The reaction Si-H + H2S → Si-SH + H2 of one molecule with one Si-H bond in hydrogenated amorphous silicon carbonitride (SiCN:H) with 39% H (modelled as Si36N22C28H54) (at one 1.5 Å bond picked as typical, with the attacked Si bonded to 1 H, 1 N and 2 C, and the leaving H to 1 Si, before the molecule comes) was studied in r2SCAN+rVV10 (remark: the glass is a bond-switching model), where its Bader charge on Si at the site of attack equals 2.77 e and its Bader charge on the leaving H atom equals -0.67 e.
Within PBEsol on r2SCAN geometries, vacancy-mediated Al diffusion in cubic tantalum carbide (TaC) (Fm-3m) (substituting for Ta, as a complex with a vacant Ta site) (remark: not checked against measurements) is found to have an E_b(solute–vacancy), with E_b > 0 for attraction of -0.11 eV.
the second intermediate in the aqueous cleavage of the Si-N bond of Si(NH2)(OH)2-NH2 (a cluster model of silicon nitride) by HF with H3O⁺ (3 further explicit waters, etchant at 1 mol/L, its parts already together, associative path; at this point: adduct) was studied in ωB97M-V/SMD//B3LYP-D4, where its Wiberg bond order between the central Si and the leaving N equals 0.46, its intrinsic atomic orbital partial charge on the central silicon atom equals 1.85 e and its net atomic charge of the leaving N from IAO population analysis equals -0.77 e.
Within scalar-relativistic r2SCAN, a free pair of neutral lead and bismuth atoms (lowest state identified, spin-unrestricted SCF) is found to have an excess of α over β electrons at an interatomic distance of 1.1 Å of 1, an excess of α over β electrons at an interatomic distance of 1.2 Å of 1, an excess of α over β electrons at an interatomic distance of 1.3 Å of 1, an excess of α over β electrons at an interatomic distance of 1.4 Å of 1, an excess of α over β electrons at an interatomic distance of 1.5 Å of 1 and an excess of α over β electrons at an interatomic distance of 1.6 Å of 1.
Within ωB97X-D3(BJ), the activated complex in the gas-phase reaction between HfI4 and cyclic NHSiH2NHSiH2 yielding Hf(NHSiH2NHSiH2I)I3 (singlet path; second reactant: a molecular model of a silazane ring of two Si; surface modeled: silicon nitride) is found to have a r(Si–I) for the bond being formed of 2.79 Å and a Mayer bond order of the incipient Si···I bond of 0.53.
Mg-alloyed layered hexagonal ZnO (buckling fixed at zero) with an overall Mg cation fraction of 50% and doped and undoped layers alternating along the c axis (Zn24Mg24O48 supercell, zero stress) was studied in r2SCAN meta-GGA (remark: not checked against measurements), where its a-axis length equals 3.470 Å and its unit-cell dimension along the c axis equals 4.274 Å.
the gas-phase dissociative electron attachment e⁻ + LaCl3(NH3) → LaCl2(NH3) + Cl⁻ was studied in CCSD(T)//ωB97X-D3(BJ) (remark: not checked against measurements), where its thermodynamic threshold (T = 0 K) equals 2.01 eV.
the gas-phase ion-pair dissociation e⁻ + GeClI → GeCl⁺ + I⁻ + e⁻ was studied in PBE0-D3(BJ)//ωB97X-D3(BJ) (remark: not checked against measurements), where its thermodynamic threshold (T = 0 K) equals 7.28 eV.